Computed values

When an ordered monolayer of the thiol C8H18S (R-SH → RS* + ½ H2, R = octyl) on unmodified gold (111) (packing density 5.49 molecules/nm², 2 per supercell) is calculated with rev-vdW-DF2 (remark: not checked against measurements; without the metal adatoms that real thiolates bind; without the herringbone reconstruction), the monolayer formation energy per molecule from the uncoated substrate and the vapor (negative values favorable) is -1.02 eV and the energy change per unit area on reaction of the gas with the uncoated surface (negative if energy is released) is -5.6 eV/nm².

We ran DFT (PBEsol) on magnesium-doped wurtzite ZnO (33.3% of cation sites) (0 GPa, one Zn32Mg16O48 quasirandom supercell, lowest of the unconstrained ferroelectric switching paths found, 48 formula units) (remark: not checked against measurements; its saddle is one of uniform reversal) and found that its ΔE_sw (switching barrier) is 59.3 meV per formula unit.

When interstitial C in Mo5Si3 (I4/mcm) is calculated with r2SCAN + defect scattering theory (remark: not checked against measurements), the average residual resistivity per at.% over crystal directions, dilute limit is 32.4 μΩ cm per at.%, the dilute-limit defect resistivity per at.% for current along a is 31.6 μΩ cm per at.% and the residual resistivity increase per at.% of defects along [001], dilute limit is 34.1 μΩ cm per at.%.

We ran ωB97M-V//ωB97X-D3(BJ) on the gas-phase dissociative electron attachment e⁻ + MnCp(OH) → Mn(OH)⁻ + Cp (remark: not checked against measurements) and found that its 0 K thermochemical threshold energy is 2.24 eV.